Computed values

Formula & Space group & Case & Method & Remark & Work function Φ [eV] \\
\hline
YCoGe$_{2}$ (100) & Cmcm, #63 & 4.1 Å thick layer & LDA & - & 3.56 \\
K$_{2}$CuNbS$_{4}$ (100) & Fddd, #70 & 6.9 Å thick layer & SG4 & - & 3.71 \\
PtNi$_{3}$ (100) & I4/mmm, #139 & 3.6 Å thick layer & optB88-vdW & - & 5.18 \\
IrInO$_{4}$ (001) & P2$_{1}$/c, #14 & 10.5 Å thick layer & r2SCAN+SOC & doubtful: the smearing may have much effect on the result & 5.82 \\
AlB2-type ScZn$_{2}$ (11$\bar{2}$0) & - & 10.7 Å thick layer & LDA & - & 4.41 \\
MgTi$_{2}$Pt$_{2}$ (100) & P4/mbm, #127 & 7.5 Å thick layer & r2SCAN+SOC & - & 4.22 \\
Hf$_{2}$ZrC$_{2}$N (11$\bar{2}$0) & P3m1, #156 & 9.8 Å thick layer & r²SCAN & - & 3.22 \\
Be6NiZn & R-3m & (11-20) surface, 9.2 Å film & r²SCAN & - & 5.07 \\
Hf$_{2}$ZrNbN$_{4}$ (11$\bar{2}$0) & P$\bar{6}$m2, #187 & 6.2 Å thick layer & r2SCAN+SOC & - & 3.99 \\
C54 RuAl$_{2}$ (001) & - & 8.8 Å thick layer & GGA-PBEsol & - & 4.58 \\
Sr$_{2}$Ca (110) & I4/mmm, #139 & 14.5 Å thick layer & GGA-PBEsol & - & 2.57 \\
Bf-TiB (100) & - & 6.5 Å thick layer & HSE & - & 3.79 \\
AgAs$_{2}$ (001) & P2$_{1}$/c, #14 & 7.7 Å thick layer & r2SCAN+D3(BJ) & - & 5.01 \\
Nb2W3Mo6 & C2/m & (110) surface, 8.8 Å film & LDA & - & 4.17 \\
MgZn$_{2}$Al$_{2}$ (100) & I4/mmm, #139 & 7.7 Å thick layer & TM & doubtful & 4.14 \\
Nb4AuAlC2 & P-6m2 & (11-20) surface, 7.8 Å film & WC & - & 3.41 \\